DFT results

isolated slab of 6 cation layers cleaved from bulk rutile TiO$_{2}$ (P42/mnm) along the (110) plane, Be-doped on Ti sites in a 2×1 cell, 1 Be and 1 O vacancy per 38 Å² cell, bare, dopants in the outermost cation layer / r²SCAN+rVV10 (remark: not checked against measurements) / solution energy (taking up wurtzite BeO and giving off rutile TiO2) 1.351 eV per Be / change in the vacuum level difference across the slab relative to the undoped slab (surface closer to the dopants minus surface farther away) 0.10 eV
α-cristobalite SiO2(101) with 4.9 single silanols per nm², band of the O-H stretch of hydrogen-bonded OH bonded to Si (the higher in wavenumber of 2 such; one mode per cell) at the reacting site after the step O-H* + Hf(OiPr)4 → O-Hf(OiPr)3* + iPrOH, 1.6 nm² cell / rev-vdW-DF2 (remark: such values missed their lab check in r2SCAN+rVV10; the product may have lower forms) / wave number (harmonic) 3307 cm^-1
amorphous In-Ga-Zn oxide (In:Ga:Zn = 3:2:1), O atom (bonded to 2 In and 1 Ga; 2.80 Å from the defect) at interstitial H (charge +1; as a hydroxyl; nearest metals In at 2.6 Å, In at 2.6 Å, Ga at 2.6 Å, Ga at 2.7 Å and In at 3.0 Å) / DFT-r2SCAN (remark: such values missed their lab check; a learned potential made the glass) / ¹⁷O QCC (C_Q) 5.27 MHz / asymmetry parameter η of the electric field gradient tensor 0.30
(100)-oriented Si$_{0.5}$Ge$_{0.5}$ with a bare surface (tilted dimers, p(2×2) superstructure), surface Si atom (bonded to Si and 2 Ge, and to Cl of the adsorbate; 0.7 Å below the adsorbate-free surface's top heavy atom) beside intact adsorbed MoO2Cl2, at a coverage of 0.82/nm² / HSE06 ΔSCF on r²SCAN+rVV10 geometries (remark: its lab check passed, but had no case like this; one random arrangement of the alloy; at best metastable, as a reacted form is lower) / BE(Si 2p3/2) relative to E$_{vac}$ of the surface prior to adsorption (single-line experimental calibration) 105.02 eV / silicon 2p3/2 core-electron binding energy shift (ΔCEBE) from the same level in the substrate 0.80 eV